Ru3PtNi3Ge4 [P3m1], neutral O interstitial, 33-atom cell, from the pure elements
functional: r²SCAN
remark: doubtful: a reported test of magnetic order or of stability may not show what is said of it
ΔEf: -1.6 eV

La2ScFeO6 [#2], V_La⁰ center, 30-site supercell, all Δμ = 0 relative to the elemental phases
functional: GGA-PBEsol
remark: not the ground state; doubtful
ΔEf: 7.5 eV

Mo2NiAl9 [#1], V_Al⁰ center (site 1 of 5), 36-site supercell, all Δμ = 0 relative to the elemental phases
functional: GGA-PBEsol
ΔEf: 1.6 eV

CsFeMo2O8 [#147], Fe_Mo⁰ center, 36-site supercell, all Δμ = 0 relative to the elemental phases
functional: r²SCAN
remark: not the ground state; doubtful
ΔEf: 5.5 eV

Zr4NbCN4 [#160], V_N⁰ center (site 2 of 4), 30-site supercell, all Δμ = 0 relative to the elemental phases
functional: GGA-PBEsol
remark: doubtful: it relaxed to a cell whose proportions differ from the given one's by over 8%
ΔEf: 3.4 eV

TiW2Al5 [#123], Al_W⁰ center (next to 12 Al), 32-site supercell, all Δμ = 0 relative to the elemental phases
functional: GGA-PBEsol
ΔEf: 0.3 eV

Mg2CdZn5O8 [P3m1], neutral Cd vacancy, 64-atom cell, from the pure elements
functional: vdW-DF-cx
remark: doubtful: it includes the strain energy of another functional's geometry
ΔEf: 3.9 eV

MgCdZnSe3 [#156], V_Se⁰ center (next to 3 Cd and 1 Zn), 48-site supercell, all Δμ = 0 relative to the elemental phases
functional: PET-OMat-S+D3(BJ) (machine-learned potential)
ΔEf: 2.5 eV

MoPt2Ag [#123], Ag_Mo⁰ center, 32-site supercell, all Δμ = 0 relative to the elemental phases
functional: HSE
remark: doubtful: it includes the strain energy of another functional's geometry
ΔEf: 2.0 eV

perovskite CsCaH3, Li_i⁰ center, 40-site supercell, all Δμ = 0 relative to the elemental phases
functional: r²SCAN
remark: doubtful
ΔEf: 1.2 eV

Hf3CuZn8 [Cm], neutral Zn vacancy (site 2 of 4), 36-atom cell, from the pure elements
functional: GGA-PBEsol
ΔEf: 1.7 eV

HfCuGaAl [#47], H_i⁰ center, 32-site supercell, all Δμ = 0 relative to the elemental phases
functional: MACE-MPA-0 (machine-learned potential)
ΔEf: 0.2 eV